Compound; Symmetry; Case; Functional; Calculated band gap [eV]
ordered Hf₀.₅Zr₀.₅SiC₂; P3m1; -; SCAN; 1.11
Co₂PdNi (112̄0); P6̄m2; 7.7-Å-thick slab; vdW-DF2; 0.00